| Crystal | Case | Method | Remark | Result |
|---|---|---|---|---|
| low-density amorphous InGaZnO4 (4.75 g/cm³) | O atom (bonded to 2 In and 2 Zn; 2.64 Å from the defect) at an O vacancy holding one H (charge +1; as H on metal; the missing O was bonded to 3 In; nearest metals In at 1.9 Å, In at 2.1 Å, In at 2.1 Å, Zn at 3.2 Å and Zn at 3.4 Å) | DFT-r2SCAN | such values missed their lab check; a learned potential made the glass | ¹⁷O NMR quadrupolar coupling parameter C_Q -1.23 MHz; EFG asymmetry parameter η 0.49 |
| amorphous In-Ga-Zn oxide (In:Ga:Zn = 2:1:2) | O atom (bonded to 1 In, 1 Ga and 2 Zn; to 1 In and 2 Zn without the defect; 2.62 Å from the defect) at an O vacancy holding two H (charge 0; as two H on metals; the missing O was bonded to 2 In and 2 Zn; nearest metals In at 2.2 Å, In at 2.2 Å, Zn at 2.6 Å, Zn at 3.1 Å and In at 3.7 Å) | HSE06 on r2SCAN geometries | such values missed their lab check; a learned potential made the glass; the sign means little, as η is near 1 | ¹⁷O NMR quadrupolar coupling parameter C_Q 1.44 MHz |
| amorphous indium gallium zinc oxide with an atomic ratio of In:Ga:Zn = 1:2:1 | O atom (neighbours Ga at 1.89 Å (which has 4 O), In at 2.22 Å (5 O), In at 2.23 Å (5 O), In at 2.44 Å (6 O); 1.75 Å from the defect) at an O vacancy (charge +2; the missing O was bonded to 2 In and 1 Ga; nearest metals Ga at 2.0 Å, In at 2.0 Å, In at 2.9 Å, In at 3.4 Å and Ga at 3.5 Å) | DFT-r2SCAN | such values missed their lab check; a learned potential made the glass; includes a lasting rearrangement of the glass | ¹⁷O NMR quadrupolar coupling parameter C_Q 2.98 MHz; EFG asymmetry parameter η 0.60 |
| amorphous Ga-Zn oxide (Ga:Zn = 5:1) | O atom (bonded to 3 Ga; 3.80 Å from the defect) at interstitial H (charge -1; as H on metal; nearest metals Ga at 1.5 Å, Ga at 2.0 Å, Ga at 3.2 Å, Zn at 3.3 Å and Ga at 3.6 Å) | HSE06 on r2SCAN geometries | such values missed their lab check; a learned potential made the glass; usually not the lowest form at this charge; includes a lasting rearrangement of the glass | ¹⁷O NMR quadrupolar coupling parameter C_Q 4.64 MHz |
| amorphous indium gallium zinc oxide with an atomic ratio of In:Ga:Zn = 2:3:1 | O atom (bonded to 2 In and 2 Ga; 3.03 Å from the defect) at interstitial H (charge +1; as a hydroxyl; nearest metals In at 2.7 Å, In at 2.8 Å, In at 2.9 Å, In at 2.9 Å and In at 3.0 Å) | LAK on r2SCAN geometries | such values missed their lab check; a learned potential made the glass | ¹⁷O NMR quadrupolar coupling parameter C_Q 3.99 MHz |
| amorphous In-Ga oxide (In:Ga = 3:1) | O atom (bonded to 3 In at 2.03 to 2.13 Å), defect-free, quenched sample 3 | LAK on r2SCAN geometries | such values missed their lab check; a learned potential made the glass | ¹⁷O NMR quadrupolar coupling parameter C_Q 4.33 MHz |
| amorphous indium gallium zinc oxide with an atomic ratio of In:Ga:Zn = 2:1:1 | O atom (bonded to 3 In and 1 Ga at 1.92 to 2.28 Å), quenched, defect-free, sample ID 2 | DFT-r2SCAN | such values missed their lab check; a learned potential made the glass | ¹⁷O NMR quadrupolar coupling parameter C_Q -1.65 MHz; EFG asymmetry parameter η 0.52 |
| amorphous In-Zn oxide (In:Zn = 5:1) | O atom (bonded to 3 In and 1 Zn at 1.99 to 2.28 Å), defect-free, quenched sample 2 | LAK on r2SCAN geometries | such values missed their lab check; a learned potential made the glass | ¹⁷O NMR quadrupolar coupling parameter C_Q -2.08 MHz |